monoclinic Pd8ZnIn2 (space group #12) by TM => average DOS within approximately ±0.4 eV of the Fermi level 0.499 states/eV per atom
monoclinic La2Ag2Al3 (space group #12) by SG4 => average DOS within approximately ±0.4 eV of the Fermi level 0.650 states/eV per atom
B2 PdIn by DFT (PBEsol) => average DOS within approximately ±0.4 eV of the Fermi level 0.346 states/eV per atom
Ca5Bi3 (space group P63/mcm) by DFT (r2SCAN) => average DOS within approximately ±0.4 eV of the Fermi level 0.270 states/eV per atom
L12 NbIr3, Mg_Ir center, 4.17% Mg doping by DFT (r2SCAN) => average DOS within approximately ±0.4 eV of the Fermi level 0.404 states/eV per atom
orthorhombic Ca2IrRhGe4 (space group #38), Bi_Ge center (next to 1 Ge, 2 Ir and 1 Rh), sublattice concentration 1/16 by HSEsol => average DOS within approximately ±0.4 eV of the Fermi level 0.343 states/eV per atom
TaB (space group Cmcm) by SCAN => average DOS within approximately ±0.4 eV of the Fermi level 0.200 states/eV per atom
triclinic TiMo3S6Te2 (space group #1) by DFT (LDA) => average DOS within approximately ±0.4 eV of the Fermi level 0.385 states/eV per atom
Ca3Cu2Zn2Sb4 (space group P-3m1), neutral Cu vacancy, 44-atom cell by HSE03 => average DOS within approximately ±0.4 eV of the Fermi level 0.092 states/eV per atom
Ga4PSb3 (space group R3m), Sn substituting for Sb (site 2 of 3), 1 in 12 by DFT (r2SCAN) => average DOS within approximately ±0.4 eV of the Fermi level 0.118 states/eV per atom
MgNiSi (space group I4/mmm), neutral Ni vacancy, 30-atom cell by BEEF-vdW => average DOS within approximately ±0.4 eV of the Fermi level 0.443 states/eV per atom
ScIrCoIn (space group F-43m) by DFT (r2SCAN) => average DOS within approximately ±0.4 eV of the Fermi level 0.390 states/eV per atom
tetragonal La5InTe4 (space group #87), S_Te center, sublattice concentration 1/16 by HSEsol => average DOS within approximately ±0.4 eV of the Fermi level 0.367 states/eV per atom
TaW3S2Se6 (space group Pm) by DFT (r2SCAN) => average DOS within approximately ±0.4 eV of the Fermi level 0.241 states/eV per atom
Sc6PtBi2 (space group P31m), neutral Pt-on-Bi antisite, 27-atom cell by hybrid DFT (HSE06) => average DOS within approximately ±0.4 eV of the Fermi level 0.779 states/eV per atom
tetragonal Mg4PbP2As2 (space group #123), Ge_As center (4-fold site), sublattice concentration 1/8 by r2SCAN+rVV10 => average DOS within approximately ±0.4 eV of the Fermi level 0.424 states/eV per atom
tetragonal WRu3Si2 (space group #123), Ge_Si center, 12.5% Ge doping by DFT (PBEsol) => average DOS within approximately ±0.4 eV of the Fermi level 0.450 states/eV per atom
HfNbSn2S8 (space group Pm) by rVV10 => average DOS within approximately ±0.4 eV of the Fermi level 0.279 states/eV per atom, Voigt–Reuss–Hill shear modulus 21.76 GPa, modulus of elasticity (Hill average) 54.27 GPa, ν_VRH 0.247
Ta5Se2, freestanding sheet by DFT (r2SCAN) => average DOS within approximately ±0.4 eV of the Fermi level 0.594 states/eV per atom
tetragonal Ag12Ga3Sn (space group #123), Li_Ga center (site 2 of 2), sublattice concentration 1/6 by DFT (r2SCAN) (remark: doubtful: the k-mesh, or the interpolation on it, may be too coarse) => average DOS within approximately ±0.4 eV of the Fermi level 0.322 states/eV per atom
monoclinic Sc3Zn9Al2 (space group #12) by DFT (r2SCAN) => average DOS within approximately ±0.4 eV of the Fermi level 0.411 states/eV per atom
trigonal SnSi6C (space group #156), neutral C_Si center (site 2 of 6), supercell size: 32 atoms by DFT (r2SCAN) (remark: doubtful: the k-mesh, or the interpolation on it, may be too coarse) => average DOS within approximately ±0.4 eV of the Fermi level 0.150 states/eV per atom
Ni2Ag2In5Bi (space group P3m1) by DFT (r2SCAN) => average DOS within approximately ±0.4 eV of the Fermi level 0.410 states/eV per atom
orthorhombic Sr2Au3Ga (space group #25), Si_Ga center, sublattice concentration 1/4 by hybrid DFT (HSE06) => average DOS within approximately ±0.4 eV of the Fermi level 0.423 states/eV per atom